At the r2SCAN meta-GGA level, Bi2Ca3O (Pbam) shows a shear modulus of 20 GPa and a Young's modulus of 51 GPa.
According to r2SCAN meta-GGA, Nb2HfScC4 (R3m) has a shear modulus of 189 GPa and a Young's modulus of 454 GPa.
At the r2SCAN+U level, MnNiAg2O4 (P2/m) shows a shear modulus of 44 GPa and a Young's modulus of 121 GPa.
At the r2SCAN meta-GGA level, Ta4GeB (P4/mcc) shows a shear modulus of 148 GPa and a Young's modulus of 365 GPa.